substitutional Re on the W site in amorphous Ni55W45, averaged over the different sites; RPBE on r2SCAN geometries (remark: the same calculation in r2SCAN missed its lab check; a learned potential made the glass; only 1 site gave a value; sites were chosen for an easy hop of the host's atom); activation energy of the vacancy hop relative to W's own (barrier difference less binding): 0.12 eV